DFT results

With rev-vdW-DF2, we obtain for CH2C(CH2)N adsorbed on Ni-terminated δ-Ni2Si(100) (axes b < a < c) a q_ads (Bader) of -1.22 e, a work-function difference between the surface with and without the adsorbate, one adsorbate per 1.05 nm² of -0.24 eV and a harmonic ν_max of the adsorbate of 3106 1/cm.

Calculations on oxygen interstitial (O_i) in a-In-Ga-Zn-O with In:Ga:Zn = 2:1:1 (site-averaged) with r2SCAN (remark: a learned potential made the glass; not checked against measurements, and a related check on crystals missed) yield an E(2−/0) - E_VBM of 0.55 eV.

With RPBE + a Boltzmann size-effect model, we obtain for LuIr3B2 (P6/mmm) ((11-20) top surface, current in that plane and perpendicular to [0001], single crystal with fully diffuse surfaces) (remark: not checked against measurements; its bulk resistivity comes from a calculation that missed its lab check; the phonons aren't converged; the lattice has imaginary phonons at 295 K in one or more functionals) a 295 K resistivity of a square nanowire, 5 nm × 5 nm cross-section of 171 μΩ-cm, a 295 K resistivity of a square nanowire, 10 nm × 10 nm cross-section of 143 μΩ-cm and a 295 K resistivity of a square nanowire, 20 nm × 20 nm cross-section of 129 μΩ-cm.

Calculations on interstitial Si in beta-Si3N4 (P63/m) (charge -1, spin 1/2, about Cs symmetry, nucleus: N with 3 Si at 1.74 to 1.76 Å, 3.07 Å from the atom with the most spin, mean of 2 alike) with HSE06 yield a ¹⁴N A-tensor eigenvalue of smallest magnitude of 2.71 MHz, an intermediate-magnitude principal value of the ¹⁴N hyperfine tensor of 2.74 MHz, an A(¹⁴N) principal value (largest in magnitude) of 5.38 MHz and a core polarisation term of the ¹⁴N isotropic HFCC of -0.73 MHz.

Calculations on a Zn atom (bonded to 4 O; 2.51 Å from the defect) at interstitial H (charge +1; as a hydroxyl; nearest metals Ga at 2.5 Å, Zn at 2.5 Å, Zn at 2.5 Å, Zn at 2.6 Å and Ga at 3.0 Å) in InGaZnO₄ in the amorphous state with r2SCAN (remark: not checked against measurements; a learned potential made the glass; without the cell's charged background, about 0.2 eV higher per unit of positive charge; with the core hole its sign may differ) yield an initial-state chemical shift of the Zn 1s binding energy from its mean in the defect-free film of 0.38 eV and an initial-state zinc 1s core-electron binding energy minus that of the same atom without the defect of 0.56 eV.

With HSE06, we obtain for a N substitutional on O (N_O) in cassiterite (tin dioxide) (charge +1, spin 1, about Cs symmetry, nucleus: N with 3 Sn at 2.14 to 2.43 Å, part of the defect and with the most spin) (remark: this charge is never the stable one) an integrated p spin density inside the atomic PAW sphere of 1.091 electrons.

Calculations on P42/nmc-phase Hf₀.₅Zr₀.₅O₂ with 6.25% Gd and 6.25% Ga cation substitution, compensated by vacancies on 3.12% of the O sites (relaxed lattice parameters and positions (zero stress), one Hf₁₄Zr₁₄Gd₂Ga₂O₆₂ SQS, no configurational averaging) with r²SCAN+rVV10 yield a cell volume normalized per cation site of 33.27 Å3.

With scalar-relativistic PBE0, we obtain for an isolated neutral Be–Al atom pair (lowest state found, referenced to the free atoms) (remark: not checked against measurements) an interaction energy ΔE_int at 0.25 Å of 857.6 eV, an interaction energy ΔE_int at 0.3 Å of 612.9 eV, an interaction energy ΔE_int at 0.35 Å of 446.5 eV, an interaction energy ΔE_int at 0.4 Å of 328.5 eV, an interaction energy ΔE_int at 0.45 Å of 243.9 eV and an interaction energy ΔE_int at 0.5 Å of 183.1 eV.